DFT results

1. α-quartz silicon dioxide (P3221), B–Ga complex (B(Si)–Ga(Si)), charge -1, spin 1/2, about C1 symmetry, nucleus: Si with 4 O at 1.59 to 1.63 Å, 3.77 Å from the atom with the most spin: HSE06 (remark: the isotropic part lacks core polarization) isotropic part of the ²⁹Si hyperfine tensor 0.49 MHz, silicon-29 dipolar hyperfine coupling constant (A∥ − A_iso)/2 -0.28 MHz
2. beta-Si3N4 (P63/m), C on N's site next to a vacancy of N, charge -1, spin 1/2, on the N site with 3 Si at a mean 1.73 Å and the N site with 3 Si at a mean 1.74 Å, about Cs symmetry, nucleus: Si with 3 N at 1.75 to 1.77 Å, with the most spin: DD-PBE0 on HSE06 geometries (remark: the isotropic part lacks core polarization) isotropic part of the ²⁹Si hyperfine tensor -866 MHz, silicon-29 dipolar hyperfine coupling constant (A∥ − A_iso)/2 -47.3 MHz
3. diamond cubic silicon, Au–B complex (Au(Si)–B(Si)), charge 0, spin 1, about C1 symmetry, nucleus: Si with 4 Si at 2.35 to 2.39 Å, 3.6 Å from the atom with the most spin: r2SCAN on HSE06 geometries (remark: the ground state is unsure; the isotropic part lacks core polarization) isotropic part of the ²⁹Si hyperfine tensor -20.3 MHz, silicon-29 dipolar hyperfine coupling constant (A∥ − A_iso)/2 -3.16 MHz
4. 4H-silicon carbide (P63mc), carbon–silicon divacancy (v(C)–v(Si)), 4H polytype, charge +1, spin 3/2, on the hexagonal site of C and the hexagonal site of Si, about C3v symmetry, nucleus: Si with 3 C at 1.86 to 1.87 Å, 3.27 Å from the atom with the most spin, mean of 3 alike: PBEsol on HSE06 geometries (remark: a state with opposed spins is lower; not HSE06's ground state; not a gapped ground state in this method; the isotropic part lacks core polarization) isotropic part of the ²⁹Si hyperfine tensor -2.21 MHz, silicon-29 dipolar hyperfine coupling constant (A∥ − A_iso)/2 -0.61 MHz